Au<sub>2</sub>AgIn [No. 119], (100) face, 10.2 Å film
functional: HSEsol+SOC
remark: doubtful: it includes the strain energy of another functional's geometry
surface energy σ: 1.12 J m⁻²

Be<sub>3</sub>ZnO<sub>4</sub> [No. 121], (100) face, 6.0 Å film
functional: r²SCAN+D3(BJ)-ATM
surface energy σ: 3.43 J m⁻²

TiMo2Ga2 [P4/mbm], (100) surface, 10.0 Å film
functional: HSE06 hybrid DFT
remark: doubtful: it includes the strain energy of another functional's geometry
surface energy σ: 2.92 J m⁻²

HfPtSi [No. 11], (010) face, 7.8 Å film
functional: r²SCAN+SOC
remark: doubtful: it includes the strain energy of another functional's geometry
surface energy σ: 2.39 J m⁻²